At the PBEsol+D3(BJ) level, trigonal Ba1 Bi2 O6 in P-31m, #162 (remark: doubtful) shows a reciprocal of the direction-averaged inverse hole effective mass of 2.925 m_e.